Calculated properties

When Br on Se's site in free-standing monolayer 2H-WSe2 is calculated with rev-vdW-DF2 (remark: not checked against measurements), the E_f (q = 0) vs. solid Br and solid Se is 1.80 eV.
We ran HSE06 on r2SCAN geometries on an O atom (bonded to 1 In, 1 Ga and 1 Zn; to 2 In, 1 Ga and 1 Zn without the defect; 3.18 Å from the defect) at an O vacancy holding one H (charge -1; as H on metal; the missing O was bonded to 2 In, 1 Ga and 1 Zn; nearest metals In at 2.0 Å, Zn at 2.0 Å, Ga at 2.5 Å, In at 2.6 Å and Zn at 3.1 Å) in amorphous In-Ga-Zn oxide (In:Ga:Zn = 1:3:6) (remark: such values missed their lab check; a learned potential made the glass; the structure isn't a minimum in HSE06; metals trap two of the electrons, and in HSE06 such forms are almost never as stable as charge +1; includes a lasting rearrangement of the glass; the sign means little, as η is near 1) and found that its ¹⁷O NMR quadrupolar coupling parameter C_Q is -3.96 MHz.
When the band of the O-H stretch of hydrogen-bonded OH bonded to Si (the highest in wavenumber of 3 such; one mode per cell) at the reacting site before the step O-H* + O-SiMe2(NMe2)* → (O)2SiMe2* + HNMe2 (earlier: SiMe2(NMe2)2 binds at O-H and loses NMe2 as HNMe2) on OH-terminated amorphous SiO2 (4.1 OH nm⁻²) (cell covering 1.5 square nanometres) is calculated with r2SCAN+rVV10 (remark: not checked against measurements; one small patch, and a learned potential made the glass), the IR band intensity per simulation cell (electric field along the surface normal) is 30 km/mol.
When substitutional Li in silicon-I is calculated with r2SCAN (remark: may be far off, from a poor partition), the Q_Bader(Li), q = +1 is 0.84 e, the Q_Bader(Li), q = 0 is 0.83 e and the Q_Bader(Li), q = -1 is 0.82 e.
We ran r2SCAN+rVV10 on lone palladium adatom on suspended monolayer 1H-WSe2 with one W and three of its coordinating Se atoms missing, cut from the upper surface (remark: this method missed its lab check) and found that its E_b at the lowest-energy site, relative to the free atom (positive = bound) is 4.96 eV, its transition-state energy relative to the isolated atom, for passage through the sheet is -4.41 eV, its lowest-energy-site energy with respect to bulk palladium is -0.52 eV, its transition-state energy of through-layer migration, bulk palladium as reference is 0.03 eV, its energy change from an adatom on the pristine sheet to the most stable site is -2.70 eV and its energy at the top of the pass-through path measured from the adatom state on the pristine monolayer is -2.15 eV.
When the gas-phase dissociative electron attachment e⁻ + Ga(MeCp)Me2 → Ga(MeCp)Me + CH3⁻ is calculated with r2SCAN-D4//ωB97X-D3(BJ) (remark: not checked against measurements), the thermochemical onset at 0 K is 3.04 eV.
When initially clean monoclinic HfO2(-111) with 5.3 HF per nm² adsorbed (simulation cell with a 1.31 nm² cross-section parallel to the surface) is calculated with r2SCAN+rVV10 (remark: a rebuilt layer, which a real surface needn't reach; from a provisional projection), the avg. ICOHP (Hf–O back bonds, intact), before modification, surface Hf binding 1 added F is -4.41 eV and the mean ICOHP of the intact Hf–O back bonds after modification, for surface Hf bonded to 1 added F is -4.48 eV.
We ran r2SCAN-D4//ωB97X-D3(BJ) on the electron-impact fragmentation of C2F4 gas into the cation C2F3⁺ and the atomic anion F⁻ (parent molecule: tetrafluoroethylene) (remark: not checked against measurements; a ground state's spin is unsure) and found that its thermochemical onset at 0 K is 11.72 eV.